Simulation summary

| Crystal | Symmetry | Method | Remark | Result |
|---|---|---|---|---|
| Sr2CoHfO6 | P4/mmm | r²SCAN+U | - | single-crystal elastic constant C11 322 GPa; single-crystal elastic constant C12 79.6 GPa; single-crystal elastic constant C13 86.0 GPa; single-crystal elastic constant C33 340 GPa; single-crystal elastic constant C44 87.3 GPa; single-crystal elastic constant C66 85.4 GPa |
| NiCaO₃ | P6₃/mmc | r²SCAN+U | elastically unstable | single-crystal elastic constant C11 206 GPa; single-crystal elastic constant C12 71.5 GPa; single-crystal elastic constant C13 50.1 GPa; single-crystal elastic constant C33 294 GPa; single-crystal elastic constant C44 -47.7 GPa |
| CsReOF6 | P21/c | r2SCAN meta-GGA | - | single-crystal elastic constant C46 0.1 GPa |
| fergusonite erbium orthoniobate | - | r2SCAN meta-GGA | - | single-crystal elastic constant C44 56.8 GPa; single-crystal elastic constant C55 93.0 GPa; single-crystal elastic constant C66 58.7 GPa; single-crystal elastic constant C15 26.0 GPa; single-crystal elastic constant C25 -4.2 GPa; single-crystal elastic constant C35 -27.0 GPa |
| K4MnRu4(CO3)8·8H2O | P-1 | r²SCAN+U+rVV10 | - | single-crystal elastic constant C44 25.7 GPa; single-crystal elastic constant C55 10.9 GPa; single-crystal elastic constant C66 10.5 GPa; single-crystal elastic constant C14 0.0 GPa; single-crystal elastic constant C15 0.4 GPa; single-crystal elastic constant C16 6.5 GPa |
| ZnNi9O10 | P-1 | r²SCAN+U | - | single-crystal elastic constant C44 98.4 GPa; single-crystal elastic constant C55 106 GPa; single-crystal elastic constant C66 110 GPa; single-crystal elastic constant C14 -4.0 GPa; single-crystal elastic constant C15 8.0 GPa; single-crystal elastic constant C16 -12.9 GPa |
| Mn₃CaO₅ | P2₁/m | r²SCAN+U | - | single-crystal elastic constant C44 78.5 GPa; single-crystal elastic constant C55 50.6 GPa; single-crystal elastic constant C66 56.9 GPa; single-crystal elastic constant C15 -17.3 GPa; single-crystal elastic constant C25 -4.5 GPa; single-crystal elastic constant C35 -16.9 GPa |
| Y₆ON₅ | C2/m | r2SCAN meta-GGA | - | single-crystal elastic constant C44 126 GPa; single-crystal elastic constant C55 125 GPa; single-crystal elastic constant C66 124 GPa; single-crystal elastic constant C15 -2.6 GPa; single-crystal elastic constant C25 3.1 GPa; single-crystal elastic constant C35 0.4 GPa |